When MgPd2Al [Fm-3m] (wavelength: 633, thickness: 10) is calculated with PBEsol, the least plasma energy over polarisations is 8.08 eV, the reflectance at 633 nm is 73 %, the plasmonic quality −ε1/ε2 at 633 nm is 1.75, the lightness L* is 79, the redness a* is 6 and the yellowness b* is 29.
We ran r2SCAN+rVV10 on AgBiGe3Te5 [R3m] and found that its net magnetic moment is 0.0 μB/atom.
When NO2Cl [P2_1] is calculated with optB86b-vdW, the volume is 18 Å³/atom.
When NbV2Sn [P4_2/mmc] is calculated with r2SCAN+rVV10, the volume is 17 Å³/atom.
We ran r2SCAN+rVV10 on NaZr2AsTe2 [R-3m] and found that its volume is 25 Å³/atom.
When CaPdF4 [I4/mcm] is calculated with r2SCAN, the mean lattice thermal conductivity with one isotope of each element at 300 K by the Boltzmann equation in r2SCAN is 6.14 W/(m K) and the share of the heat-carrying phonons' scattering that is by four-phonon collisions at 300 K by the Boltzmann equation in r2SCAN is 6 %.
When Ag2HgSiSe4 [Pc] is calculated with HSE06, the calculated least direct gap is 1.40 eV.
We ran r2SCAN on Sc2(CN2)3 [R32] and found that its static dielectric constant is 11.
We ran HSE06, on the structure from r2SCAN, of the electrons alone, at long wavelengths on BaHfF6 [R-3] and found that its refractive index in HSE06 is 1.519 and its birefringence in HSE06 is 0.031.
We ran linear response in PBEsol on A15 Mo3Ga [Pm-3n] and found that its electron-phonon coupling λ is 0.41.
When Tm2MgGe2 [P4/mbm] is calculated with r2SCAN, the volume is 21 Å³/atom.
We ran r2SCAN+rVV10 on Th2GeN2Te2 [R-3m] and found that its volume is 23 Å³/atom.